Sc₃W₂Se in Immm, orthorhombic by DFT (PBEsol) -> softest optical mode frequency at q = 0 (negative if unstable) -108.8 1/cm
KCdSbBr₃Cl₃ in P1, triclinic by PET-OMAD-S (machine-learned potential) -> heat of formation -1.15 eV/atom